Computed values

H_i defect in amorphous Ga-Zn oxide, cation ratio Ga:Zn = 5:1, structure 4, 174 atoms per cell, E_F = E_C, μ = ½E(H2) | DD-PBE0 (remark: a learned potential made the glass; not checked against measurements; includes a lasting rearrangement of the glass) | lowest formation energy over all sites for a hydroxyl next to two trapped electrons at charge -1 -0.24 eV
Be-for-B substitution in a suspended h-BN monolayer | dielectric-dependent range-separated hybrid r2SCAN (remark: such values missed their lab check) | acceptor ionization energy (0/−) 2.39 eV | CTL (0/-1) w.r.t. vacuum -5.46 eV
Y3Tl5 [Cmcm, no. 63], after r2SCAN structural relaxation, unit cell with b < a < c | PBEsol | G/A (ballistic) across (001) 0.322 ×10¹⁵ S/m² | G/A (ballistic) across (100) 0.337 ×10¹⁵ S/m² | G/A (ballistic) across (010) 0.295 ×10¹⁵ S/m² | G/A (ballistic) across (110) 0.317 ×10¹⁵ S/m² | G/A (ballistic) across (101) 0.316 ×10¹⁵ S/m² | G/A (ballistic) across (011) 0.314 ×10¹⁵ S/m²
α-cristobalite SiO2(101) with 4.9 single silanols per nm², C atom (in a molecule with no bond to the surface; bonded to 3 H and N; one of 6 alike) of intact adsorbed HfCp(NMe2)3, coverage 0.61 per nm² | r2SCAN on r2SCAN+rVV10 geometries | ground-state QTAIM charge of C 0.41 e | QTAIM charge of C in the presence of the core hole, including the hole's charge -0.73 e | change in adsorbate Bader electron population from the ground state to the core-hole state (overestimates electron transfer) 0.05 | full span of initial-state C 1s XPS shifts within the set of like atoms (highest − lowest) 0.51 eV
gas-phase reaction Al(CH2CHCH2)(N(CH3)2)2 → AlH(CH2CHCH2)(N(CH3)2) + CH3NCH2 | ωB97M-V//PBE0-D3(BJ) (remark: not checked against measurements) | ΔH_r(T = 298 K) 166.6 kJ/mol
(2×1)-reconstructed Si(100) carrying one H on every dimer atom, etch step (*Si)2(*SiH)SiH + Br2(g) → (*Si)2(*SiH)SiBr + HBr(g) (Br2 replacing H), surface unit cell of 1.18 nm² | r2SCAN+rVV10 (remark: other bonds change too) | length of the newly formed Si-Br bond in the product 2.25 Å
electron-attachment-induced dissociation of gaseous BCl2(AsH3) into Cl and isomerized BCl(AsH3)⁻ | B2GP-PLYP-D3(BJ)//ωB97X-D3(BJ) (remark: not checked against measurements) | 0 K thermochemical threshold energy 0.72 eV
L12 Pt3Ag | RPBE | lattice constant a 4.0277 Å; vs measured: a = 3.89 Å (L1_2)
clean Mo(110) surface, Cl atom (bonded to 3 Mo of the surface; one of 2 alike) of the adsorbed product of the step SiH2Cl* → SiH2* + Cl* (earlier: SiH2Cl2 dissociates at its bond to Cl), areal coverage of 0.89 per square nanometer | PBEsol ΔSCF on r2SCAN+rVV10 geometries (remark: not checked against measurements; the product may have lower forms) | Cl 2p3/2 CLS vs. Si-bonded Cl in gas-phase SiH2Cl2 (WF of the adsorbate-free surface added) -2.29 eV
regular O site near the interface between amorphous InGaZnO4 and amorphous SiO2 on top of it, model 2, 0.5 Å into the amorphous InGaZnO4 from interface 1, total charge +1, reaction: O-H → H on another O, sought towards the channel's middle | HISS (remark: one path at one site in one model; an end point may not be fully relaxed; may include a change elsewhere in the stack; not checked against measurements) | activation energy of the reverse reaction 0.55 eV
nitrogen substituting for oxygen in amorphous InGaZnO4, at an O site originally bonded to Ga at 1.92 Å, Zn at 2.00 Å, Ga at 2.11 Å, In at 2.25 Å | HSE06 (remark: a learned potential made the glass; not checked against measurements, and a related check on crystals missed; a single hole may be bound too weakly; one site in one model) | donor ionization energy (+/0) 0.87 eV | E_c − ε(0/−) 1.16 eV | ε(+/0) − E_v 1.55 eV | acceptor ionization energy (0/−) 1.26 eV
O_i defect in amorphous In-Ga oxide, cation ratio In:Ga = 1:2, at a site where it rests at charge 0 as a peroxide ion, with O bonded to Ga at 2.00 Å, In at 2.27 Å, and O bonded to Ga at 1.91 Å, Ga at 2.02 Å, Fermi level at the conduction band minimum, against ½O2 | HSE06 (remark: a learned potential made the glass; not checked against measurements, and a related check on crystals missed; a single hole may be bound too weakly; one site in one model) | E_form, charge state -1 0.20 eV
[Ag(C2H2N3)(H2O)] in aqueous solution, linear, singlet, ligand bound by 1 ring N; ligand, in any protonation state: 1,2,4-triazole | ωB97M-V/SMD//B3LYP-D4 with no outer waters | IAO charge on Ag 0.69 e | intrinsic atomic orbital charge on the 1,2,4-triazole ligand -0.80 e | OH2 ligand group charge from intrinsic atomic orbital analysis 0.10 e | max q_IAO(H) 0.440 e
polar orthorhombic (Pca21) ZrO2 with Ti on 12.5% of the cation sites, (111) film, 0% epitaxial strain, one Zr28Ti4O64 SQS supercell | r2SCAN+rVV10 (remark: not checked against measurements) | a 5.267 Å | unit-cell edge b 5.008 Å | c-axis lattice parameter 5.054 Å
layer of O adatoms on Si-terminated IrSi (011) (axes b < a < c), 1.57 nm² surface supercell | rev-vdW-DF2 | eΦ at an adsorbate coverage of 0.6 per nm² 5.19 eV | average net Bader charge on each adsorbate at 0.6 nm^-2 -1.27 e
4H-silicon carbide, H_i-Si_C complex, 4H polytype, charge 0, spin 1/2, on the hexagonal site of C, about Cs symmetry, nucleus: C with 4 Si at 1.87 to 1.90 Å, 4.78 Å from the atom with the most spin | r2SCAN on HSE06 geometries (remark: this charge is never the stable one) | Voronoi spin population of the atom 0.033 electrons
three-coordinated Si defect (2 × Si, 1 × O neighbors) near the interface of Si(001) with Al2O3, 0.6 Å into the Si from interface 2, the lower (001) face of Si against Al2O3, total charge +1, reaction: Si-H + H on an anion → bare Si + H2 | r²SCAN (remark: one path at one site in one model; the same calculation in HSE06 missed its lab check) | energy of the transition state with respect to a lone neutral dangling bond, a free H2 molecule and a hole at the Si VBM 0.33 eV | final-state energy relative to the isolated neutral dangling bond, gas-phase H2 and a hole at the Si VBM -0.04 eV
free-standing ZrO2 slab (parent phase: polar orthorhombic Pca21, orientation: (100), cation layers: 6), polar axis c, 1×2 cell, bare, doped with 1 La for Zr and 1 interstitial H per 51 Å² cell, dopants in the outermost cation layer | one-shot HSE06 on r2SCAN+rVV10 orbitals and geometries (remark: not checked against measurements; the doped film is only metastable; the k-mesh can miss a band edge) | IP (surface near the dopants) 7.45 eV | ionization energy at the surface far from the dopants 8.35 eV | dopant-side electron affinity 2.22 eV | far-side electron affinity 3.12 eV | calculated bandgap (counting any surface states) 5.23 eV
amorphous In-Ga-Zn oxide (In:Ga:Zn = 3:1:2), O atom (bonded to 2 In, 1 Ga and 1 Zn; 2.51 Å from the defect) at an O vacancy (charge 0; the missing O was bonded to 3 In and 1 Zn; nearest metals Zn at 1.5 Å, In at 2.0 Å, In at 2.4 Å, In at 2.7 Å and In at 3.4 Å) | HSE06 on r2SCAN geometries (remark: such values missed their lab check; a learned potential made the glass; includes a lasting rearrangement of the glass) | ¹⁷O C_Q 3.51 MHz
In-Ga-Zn oxide (amorphous, 2:3:1 metal atomic ratio), O atom (bonded to 3 In and 1 Zn; 3.57 Å from the defect) at interstitial H (charge +1; as a hydroxyl; nearest metals Ga at 2.6 Å, In at 2.6 Å, Ga at 2.7 Å, In at 2.8 Å and In at 3.0 Å) | r²SCAN (remark: not checked against measurements; a learned potential made the glass; without the cell's charged background, about 0.2 eV higher per unit of positive charge; with the core hole its sign may differ) | initial-state O 1s core-level shift (CLS) from the mean O binding energy in the defect-free film 0.09 eV | initial-state O 1s core-level binding energy shift relative to the same atom in the defect-free structure 0.38 eV
halite-type Al0.75Sc0.25N with gadolinium replacing 4.17% of the host cations, unstressed, disorder represented by a single Al34Sc12Gd2N48 quasirandom cell | r2SCAN+rVV10 | average Bader charge of Al 2.52 e | average Bader charge of Sc 1.89 e | average Bader charge of Gd 1.87 e | average Bader charge of N -2.34 e
gaseous Te(SiMe3)Cl⁺, doublet, cation of: chloro(trimethylsilyl)tellurium | ωB97X-D3(BJ) | Hirshfeld charge of the tellurium atom 0.54 e | Hirshfeld charge on the trimethylsilyl ligand 0.43 e | Hirshfeld charge of the chlorine atom 0.04 e | Hirshfeld spin population on the Te atom 0.82 | Hirshfeld spin population on the trimethylsilyl ligand 0.05 | Hirshfeld spin population on the Cl atom 0.13
bare Mo(110) versus AlN(0001), with NH2 on three in four of the top Al atoms and NH3 on the rest, initial uptake of MoO2Cl2 after the inhibitor (dimethylamino)trimethylsilane (100 Pa; a full layer wherever it stays), precursor at 10 Pa | transition-state theory on rev-vdW-DF2//r2SCAN+rVV10 (no better than guessing on published processes) (remark: this method missed its lab check on sticking probabilities; first steps on ideal surfaces, not a film's selectivity; the limits are for a further step that takes 1 s or no time; this approach missed its lab check on selectivity; uptake on AlN is rough; uptake on Mo(110) may be too high) | lower bound on the base-10 logarithm of the uptake rate on Mo(110) relative to AlN at 250 °C 3.9 | lower bound on the base-10 logarithm of the uptake rate on Mo(110) relative to AlN at 400 °C 4.4 | lower bound on the base-10 logarithm of the uptake rate on Mo(110) relative to AlN at 550 °C 4.6 | orders of magnitude by which uptake on Mo(110) is faster than on AlN at 250 °C, upper limit 7.1 | orders of magnitude by which uptake on Mo(110) is faster than on AlN at 400 °C, upper limit 6.8 | orders of magnitude by which uptake on Mo(110) is faster than on AlN at 550 °C, upper limit 6.6
reaction of F⁻(aq) with the low-k SiOCH model cluster Si(OSiH3)2(CH3)-OSiH3 that breaks the Si–O bond, 1 M etchant, 3 more waters treated explicitly, associative channel | r2SCAN-D4/SMD//B3LYP-D4 (remark: this method missed its lab check) | ΔG‡(25 °C, largest rise from reactants or any earlier minimum) 74.7 kJ/mol | log10 of the per-bond transition state theory rate in s⁻¹ at 25 °C in 1 M etchant -0.3
amorphous HfO2 with 6.7 OH/nm², inhibitor layer of 1,2,4-triazole (bound by triazole + OH* → C2H2N3* + H2O), 1.19 nm² surface unit cell | HSE06-D3(BJ)//r2SCAN+rVV10 (remark: r2SCAN+rVV10 missed its lab check on layers' densities and losses; one patch of a glass that a learned potential made) | full-layer coverage, until sites run out or further molecules gain over 0.8 eV less than the first 4.2 molecules per nm²
HNMe2 adsorbed on β-Si3N4(0001) with 6.0 OH and 6.0 NH per nm², molecularly adsorbed at 0.67 per nm² | r2SCAN+rVV10 (remark: the surface is metastable, as it has a lower form) | net QTAIM charge of the adsorbate 0.11 e | adsorbate-induced shift of the vacuum level -0.64 eV
the gas-phase dissociation CoH2Cl → CoHCl + H | CCSD(T)//ωB97X-D3(BJ) (remark: not checked against measurements; some of this molecule's thresholds have a large triples correction; a ground state's spin is unsure; a species has a lower, rearranged form) | bond dissociation energy at 0 K 1.03 eV
adsorbate layer of NH on NbSi2(10-12) with Si termination, 1.53 nm² surface supercell | RPBE//rev-vdW-DF2 (remark: not checked against measurements) | average formation energy per adsorbate at a coverage of 0.7 nm⁻², relative to gas-phase NH3 and H2 -0.51 eV
Al(CH3)3 on Al/Ni-terminated NiAl(110) in the presence of preadsorbed CO (8.5 × 10¹⁴ cm⁻²), 0.94 nm² surface supercell | rev-vdW-DF2 (remark: it may split as it lands) | d_max(Al-C) within the adsorbate 1.98 Å
clean NiSi(010) surface (indexed in Pnma with b as the shortest axis), surface Si atom (bonded to 4 Ni and Si; level with the surface's top heavy atom; one of 4 alike) | PBEsol ΔSCF on r2SCAN+rVV10 geometries (remark: its lab check passed, but had no case like this; the thin slab distorts; the surface is metastable, as it has a lower form) | Si 2p3/2 core-electron binding energy (CEBE) from E_F on a scale anchored to one measured line 99.27 eV | Si 2p3/2 core-level shift with respect to the substrate line -0.49 eV
single S-for-Cu substitution in the uppermost atomic plane of Cu(111) | RPBE on rescaled rev-vdW-DF2 geometries (remark: the same calculation in rev-vdW-DF2 missed its lab check on pure metals) | E_sub (S from H2S(g) − H2(g), Cu to Cu(s)) -0.15 eV | segregation energy E_seg with respect to the same type of site at a depth of 4.1 Å (negative if this site is favoured) -1.25 eV
near-interface oxygen vacancy in a-ZrO2/a-Al2O3, 0.9 Å into the amorphous Al2O3 from interface 1, total charge +1, reaction: H in the O vacancy → the vacancy + H on a nearby anion | r2SCAN + harmonic transition-state theory (remark: one path at one site in one model; the products have a lower arrangement; only H's modes are counted; no tunnelling; not checked against measurements) | hydrogen-to-deuterium isotope effect on the backward reaction rate at 125 °C 4.0 | hydrogen-to-deuterium isotope effect on the backward reaction rate at 400 °C 2.3